{"compound": "gas-phase reaction GaMe2(NHEt) → GaMe2(NH2) + C2H4", "method": "ωB97M(2)//PBE0-D3(BJ)", "remark": "not checked against measurements; a lower saddle may have been missed", "enthalpy of activation, ΔH‡, at T = 298 K for one step [kJ mol⁻¹]": 292.7}
{"compound": "gas-phase reaction Rh(EtCp)(cod) + H2 → RhH(cod) + EtCpH", "system": "cod: 1,5-cyclooctadiene", "method": "ωB97M(2)//PBE0-D3(BJ)", "remark": "not checked against measurements; the saddle lies below the separated products; oxidative addition wasn't searched", "single-step enthalpy of the transition state relative to separated reactants at 298 K [kJ mol⁻¹]": 177.0}